Computed values

We ran r²SCAN on a neutral niobium antisite on the aluminum site (NbAl) in AlNbO4 (P2/c) (48-atom cell, from the pure elements) and found that its formation enthalpy is 2.82 eV.